Computed values

With r2SCAN, we obtain for YScGe2 [Pmc2_1] an atomic volume of 21.0 Å^3/atom.